Computed values

We ran r2SCAN+U+rVV10 on K2NiI4 in P-1 and found that its average Bader volume per K atom is 23.0 Å^3, its average Bader volume per Ni atom is 15.2 Å^3 and its average Bader volume per I atom is 53.0 Å^3.

When Al₃W₂V₄C₃ in #15 is calculated with r2SCAN, the average Bader volume per V atom is 10.0 Å^3, the average Bader volume per W atom is 17.8 Å^3, the average Bader volume per Al atom is 14.3 Å^3 and the average Bader volume per C atom is 9.8 Å^3.

We ran r2SCAN on Pt₃Pd₄Zr in #71 and found that its average Bader volume per Zr atom is 11.4 Å^3, its average Bader volume per Pd atom is 15.2 Å^3 and its average Bader volume per Pt atom is 17.7 Å^3.

When LaPdPt2Al2 in P-3m1 is calculated with r2SCAN, the average Bader volume per La atom is 21.6 Å^3, the average Bader volume per Pd atom is 18.4 Å^3, the average Bader volume per Pt atom is 29.6 Å^3 and the average Bader volume per Al atom is 6.7 Å^3.

We ran r2SCAN on ZrHf₂Mg in #123 and found that its average Bader volume per Mg atom is 8.7 Å^3, its average Bader volume per Hf atom is 31.3 Å^3 and its average Bader volume per Zr atom is 18.8 Å^3.

We ran r2SCAN on ZrHg₃Se₂F₆ in #164 and found that its average Bader volume per Hg atom is 23.7 Å^3, its average Bader volume per Zr atom is 9.9 Å^3, its average Bader volume per Se atom is 29.1 Å^3 and its average Bader volume per F atom is 15.7 Å^3.

We ran r2SCAN+rVV10 on SnSHI in #12 and found that its average Bader volume per Sn atom is 25.1 Å^3, its average Bader volume per H atom is 5.5 Å^3, its average Bader volume per S atom is 28.1 Å^3 and its average Bader volume per I atom is 42.9 Å^3.

When Sr₄GeBr₄ in #12 is calculated with r2SCAN+rVV10, the average Bader volume per Sr atom is 21.1 Å^3, the average Bader volume per Ge atom is 49.7 Å^3 and the average Bader volume per Br atom is 44.3 Å^3.

We ran r2SCAN on Ce₂PO₂ in #164 and found that its average Bader volume per Ce atom is 18.0 Å^3, its average Bader volume per P atom is 27.9 Å^3 and its average Bader volume per O atom is 13.9 Å^3.

We ran r2SCAN on Y₄Ba₃O₉ in #155 and found that its average Bader volume per Ba atom is 25.6 Å^3, its average Bader volume per Y atom is 12.8 Å^3 and its average Bader volume per O atom is 16.1 Å^3.

We ran r2SCAN on Y3Mg2RuIr2Zn in Amm2 and found that its average Bader volume per Y atom is 15.5 Å^3, its average Bader volume per Mg atom is 6.7 Å^3, its average Bader volume per Ru atom is 34.2 Å^3, its average Bader volume per Ir atom is 33.8 Å^3 and its average Bader volume per Zn atom is 16.8 Å^3.

When Ta5W3 in P4/mmm is calculated with r2SCAN, the average Bader volume per Ta atom is 15.9 Å^3 and the average Bader volume per W atom is 19.2 Å^3.

When ScPd₃O₆ in #65 is calculated with r2SCAN, the average Bader volume per Pd atom is 13.6 Å^3, the average Bader volume per Sc atom is 8.6 Å^3 and the average Bader volume per O atom is 10.7 Å^3.

When CaPuP₂O₈ in #12 is calculated with r2SCAN+U, the average Bader volume per Ca atom is 12.4 Å^3, the average Bader volume per Pu atom is 16.4 Å^3, the average Bader volume per P atom is 2.8 Å^3 and the average Bader volume per O atom is 15.8 Å^3.

When PdLiCl₄ in #2 is calculated with r2SCAN+rVV10, the average Bader volume per Li atom is 3.5 Å^3, the average Bader volume per Pd atom is 13.9 Å^3 and the average Bader volume per Cl atom is 27.0 Å^3.

We ran r2SCAN on Ir₉CrW₂ in #123 and found that its average Bader volume per W atom is 11.8 Å^3, its average Bader volume per Cr atom is 9.2 Å^3 and its average Bader volume per Ir atom is 15.5 Å^3.